| Formula | Space group | Case | Method | Result |
|---|---|---|---|---|
| C5H5NSe3 | P-1 | - | rVV10 | lowest zone-centre optic mode frequency (negative when imaginary) 25.68 cm-1 |
| Hf6NiGa2 | P-62m | - | PET-OMat-S (machine-learned potential) | lowest zone-centre optic mode frequency (negative when imaginary) 67.47 cm-1 |
| C8H7NO2 | P21 | at 0.5 GPa | rVV10 | lowest zone-centre optic mode frequency (negative when imaginary) 48.62 cm-1 |
| KLaTi2O6 | Amm2 | relaxed from the Cm phase | PBEsol | lowest zone-centre optic mode frequency (negative when imaginary) 34.63 cm-1; average high-frequency dielectric constant 6.461; zero-frequency electronic refractive index (directional average) 2.542 |
| C26H17F2NO4 | P-1 | under an applied pressure of 4 GPa | r2SCAN+D3(BJ) | lowest zone-centre optic mode frequency (negative when imaginary) 43.19 cm-1 |
| Ni2Cu7Sn3 | Imm2 | - | MACE-MPA-0 (machine-learned potential) | lowest zone-centre optic mode frequency (negative when imaginary) 74.99 cm-1 |
| TaNbIr | Fmmm | - | HSE06 | lowest zone-centre optic mode frequency (negative when imaginary) 94.30 cm-1 |
| Ca2NdRuO6 | Fm-3m | - | SevenNet-l3i5 (machine-learned potential) | lowest zone-centre optic mode frequency (negative when imaginary) -227.6 cm-1 |
| C5H5NO3S | P21/c | under an applied pressure of 2 GPa | rVV10 | lowest zone-centre optic mode frequency (negative when imaginary) 28.74 cm-1 |
| La4Pd5In | P4/mmm | - | PBEsol | lowest zone-centre optic mode frequency (negative when imaginary) 23.63 cm-1 |
| UNi4Al | F-43m | +1% biaxial strain in the (001) plane | MACE-MPA-0 (machine-learned potential) | lowest zone-centre optic mode frequency (negative when imaginary) 48.97 cm-1 |
| IrRu4Ag | P3m1 | - | PBEsol | lowest zone-centre optic mode frequency (negative when imaginary) 56.54 cm-1 |
| GeSi5 | P-3m1 | +2% uniaxial deformation along [0001], cell otherwise fixed | PBEsol | lowest zone-centre optic mode frequency (negative when imaginary) 55.08 cm-1 |
| TlYbBr3 | Pm-3m | - | PBEsol | lowest zone-centre optic mode frequency (negative when imaginary) -39.83 cm-1; average high-frequency dielectric constant 3.903; zero-frequency electronic refractive index (directional average) 1.976; optical anisotropy Δn (n_e − n_o) 0.000 |
| Ni4BGe | P4/mmm | - | PET-OMat-S (machine-learned potential) | lowest zone-centre optic mode frequency (negative when imaginary) 119.0 cm-1 |
| CaZrN2O8 | P-3 | - | MACE-MPA-0 (machine-learned potential) | lowest zone-centre optic mode frequency (negative when imaginary) -107.4 cm-1 |
| TaVB4 | Pmma | - | PBEsol | lowest zone-centre optic mode frequency (negative when imaginary) 128.6 cm-1 |
| Fe2Ni7 | P-31m | - | EAM (force field) | lowest zone-centre optic mode frequency (negative when imaginary) 112.2 cm-1 |
| MgRuIn | Amm2 | - | HSE06 | lowest zone-centre optic mode frequency (negative when imaginary) 72.65 cm-1 |
| C2H9N4O4Bi | Cc | - | SevenNet-0+D3(BJ) (machine-learned potential) | lowest zone-centre optic mode frequency (negative when imaginary) 23.50 cm-1 |
| LiInO2 | R-3m | - | LDA | lowest zone-centre optic mode frequency (negative when imaginary) -136.1 cm-1 |
| Co2NiIn2 | R3m | - | PBEsol | lowest zone-centre optic mode frequency (negative when imaginary) 100.1 cm-1 |
| MoF6 | Im-3m | at 6 GPa | rev-vdW-DF2 | lowest zone-centre optic mode frequency (negative when imaginary) -129.2 cm-1 |
| NbWMoCo5 | Amm2 | - | PBEsol | lowest zone-centre optic mode frequency (negative when imaginary) 93.12 cm-1 |
| Pb2Hg3SnS6 | P3m1 | - | PET-OMat-S (machine-learned potential) | lowest zone-centre optic mode frequency (negative when imaginary) -98.16 cm-1 |
| CdMgSeTe | Pmn21 | - | PBEsol | lowest zone-centre optic mode frequency (negative when imaginary) 32.93 cm-1 |
| CsNa2Bi | Fm-3m | - | MACE-MPA-0 (machine-learned potential) | lowest zone-centre optic mode frequency (negative when imaginary) 45.95 cm-1 |
| hexagonal tantalum diboride | - | uniaxial strain ε = +3.6% along [11-20] | PET-MAD-S 1.6 (machine-learned potential) | lowest zone-centre optic mode frequency (negative when imaginary) 379.8 cm-1 |
| NaCaClBr2 | Cmcm | - | PET-MAD-S 1.6 (machine-learned potential) | lowest zone-centre optic mode frequency (negative when imaginary) 31.24 cm-1 |
| Co2Cu3Ni3 | Pm | - | EAM (force field) | lowest zone-centre optic mode frequency (negative when imaginary) 128.8 cm-1 |
| Ti2FeIrCo2Al2 | P-4m2 | - | SevenNet-l3i5 (machine-learned potential) | lowest zone-centre optic mode frequency (negative when imaginary) 94.71 cm-1 |
| Cd7STe6 | R3m | - | Stillinger-Weber (force field) | lowest zone-centre optic mode frequency (negative when imaginary) 23.02 cm-1 |